| Formula | Symmetry | Case | Theory | Remark | Result |
|---|---|---|---|---|---|
| Hf2NbGe2 (310) | No. 127 | - | r2SCAN | - | work function 4.16 eV |
| Na3AsSe3 | No. 198 | - | DD-r2SCANH with spin-orbit coupling | - | theoretical band gap 3.37 eV |
| V10Ge3Si3 | No. 42 | - | r2SCAN | - | density 6.31 g/cm³; energy above competing phases 37 meV/atom; cohesive energy 5.02 eV/atom; states at Fermi level 0.39 per eV per atom |
| Hf2NiP | P21/m | (10-1) surface | r2SCAN | on (10−1), with the saddle 0.55 eV below the gas | barrier to splitting gaseous H2 in r2SCAN 0 eV |
| double perovskite Sr2CaTeO6 | - | face: (0 1 1) | a search for surface states (r2SCAN) | may differ on a face or cut of like energy | theoretical part of the gap that surface states fill 1.53 eV; theoretical reach of filled surface states into the gap 0.25 eV; theoretical reach of empty surface states into the gap 1.28 eV |
| CuCd8Sb15 (101) | No. 1 | - | r2SCAN+rVV10 | perhaps lowered by a distortion | surface energy 0.51 J/m² |
| Zr5Te4 | No. 87 | - | r2SCAN | - | net magnetic moment 0.00 μB per atom |
| weberite Cd2Sb2O7 (110) | - | - | r2SCAN | - | surface energy 1.27 J/m² |